First-principles data

Formula & Symmetry & Case & expt. & Method & Remark & Result \\
\hline
(0 1 0) VNbO4 surface & P21/c & 4.7 Å film & - & r²SCAN+D3(BJ) & - & E_vac − E_VBM 5.46 eV \\
(1 0 0) RuNi2Si6 surface & I4/mmm & 5.8 Å film & - & PBEsol & - & electron work function 4.99 eV \\
AlGaB2P4 & P3m1 & neutral Al-on-B antisite (site 1 of 2), 32-atom cell & - & RPBE & doubtful & calculated largest eigenvalue gap in the neighborhood of the Fermi level 0.498 eV; calculated energy separation between the highest filled and lowest empty states 0.498 eV \\
TaRuCoAl & P4mm & - & - & PBEsol & - & lattice constant a 3.069 Å; lattice parameter c 5.791 Å \\
GeSi3 & P3m1 & neutral Ge vacancy, under -1.5% of biaxial strain in the (0001) plane, 36-atom cell, Si-rich & - & PET-MAD-S 1.6 (machine-learned potential) & - & E_f 3.88 eV \\
Pb2STe & R-3m & neutral point defect S(Te), 28-atom cell, from the pure elements & - & PET-OMat-S (machine-learned potential) & - & E_f -0.18 eV \\
(0 0 1) MnP-type platinum monogermanide surface & - & 15.2 Å film & - & optB88-vdW & doubtful: it includes the strain energy of another functional's geometry & surface energy γ 1.18 J/m2 \\
Pt2GeSi & P21/m & - & - & r2SCAN & - & DOS at the Fermi level 0.227 states/eV per atom \\
Ga3Al2As2P3 & Cm & - & - & PBE & doubtful: the cell isn't fully relaxed & orientationally averaged effective hole mass (harmonic average) 0.205 m_e; energy relative to the composition-weighted average of Ga3Al2P5 and Ga3Al2As5 in their Cm forms 12.27 meV/atom \\
In5GaN3As3 & P31m & point defect Sb(As) (next to 1 Ga and 3 In), 1 in 9 & - & LDA & - & lattice constant a 6.490 Å; lattice parameter c 6.594 Å; ⟨dNN⟩ (dopant site, 4-fold coordination) 2.683 Å; relative variation of the volume per atom 1.123 % \\
HfTa2ZrSi4 & Pmm2 & neutral point defect Ta(Zr), 32-atom cell, from the pure elements & - & PET-OMAD-S (machine-learned potential) & - & E_f 0.34 eV \\
TiSiC2 & P63mc & - & - & PBEsol & doubtful & εs 24.3 \\
RbAlHf2SO5 & Pmmm & - & - & PBE & doubtful & orientationally averaged effective hole mass (harmonic average) 1.000 m_e \\
lead tetrafluoride & I4/mmm & nanosheet, 1 layer & - & r²SCAN+D3(BJ) & - & average electron effective mass 0.98 m_e \\
PZT 50/50 & P4mm & neutral point defect V(O) (next to 1 Ti), 30-atom cell, from the pure elements & - & PBE & doubtful: it includes the strain energy of another functional's geometry & E_f 4.94 eV \\
α-Ta2C & P-3m1 & (10-10) surface, 16.1 Å film & - & PBEsol & - & average nearest-neighbour interatomic distance 2.154 Å; extent of the slab's atomic coordinates along the surface normal 14.73 Å; minimum nearest-neighbour distance 2.087 Å \\
LiGaCl4 & C2/m & sheet, 1 layer & - & LDA & doubtful: it includes the strain energy of another functional's geometry & formation energy -1.51 eV per atom \\
Ta2ZrPtSe8 & C2 & - & - & PBE+D3(BJ) & - & calculated VBM–CBM gap 0.00 eV \\
SnSSe & Cm & nanosheet, 1 layer & - & vdW-DF-C09 & doubtful & EA 5.36 eV \\
Al4P2AsSb & Pm & point defect Ge(As), 1 in 4 & - & SevenNet-0 (machine-learned potential) & - & substitutional energy 0.99 eV \\
double perovskite Ba2ZnMoO6 & - & neutral point defect V(Zn), 40-atom cell, from the pure elements & - & PBEsol & doubtful & E_f 5.83 eV \\
TiSnS4 & P2/m & - & - & rev-vdW-DF2 & - & cell volume per atom 21.1 Å3/atom \\
Ta2NbWO8 & Pmmm & - & - & PBEsol & - & formation energy -2.48 eV per atom \\
(1 0 0) tantalum diarsenide surface & C2/m & 8.1 Å film & - & PBE & - & electron work function 4.67 eV \\
(1 0 0) Th2S3-type titanium(III) oxide surface & - & 3.9 Å film & - & PBE & - & surface energy γ 0.93 J/m2 \\
(1 1 1) fluorite-type cobalt disilicide surface & Fm-3m & 9.2 Å film & - & RPBE & doubtful: it includes the strain energy of another functional's geometry & surface energy γ 1.34 J/m2 \\
Cr2SbBr2I & Pmm2 & - & - & rev-vdW-DF2 & - & lattice constant a 3.607 Å; b 5.672 Å; lattice parameter c 7.786 Å; theoretical density 5.342 g/cm³; average nearest-neighbour interatomic distance 2.589 Å; average spacing between adjacent layers 7.786 Å \\
Sr2MnO4 & I4/mmm & neutral point defect V(Mn), 28-atom cell, from the pure elements & - & PBEsol & - & E_f 8.54 eV \\
yttrium nitride & - & slab cut parallel to the (001) plane, about 15 Å thick, with La for the outermost Y & - & SCAN & - & E_vac − E_VBM 2.01 eV \\
(0001) alpha-quartz silica surface & P3221 & 5.5 Å film & SiO2 (quartz, P3121): mean surface energy = 0.78 J/m² (powder) & PBEsol & - & surface energy γ 2.39 J/m2 \\
Sn3SSe5 & P3m1 & neutral point defect V(Se) (site 5 of 5), 36-atom cell, from the pure elements & - & PET-OMAD-S (machine-learned potential) & doubtful: it includes the strain energy of another functional's geometry & E_f 1.21 eV \\
InBP2 & R3m & neutral point defect H(i), 28-atom cell & - & LDA & - & electronic DOS in a window of about ±0.4 eV centered on the Fermi energy 0.178 states/eV per atom \\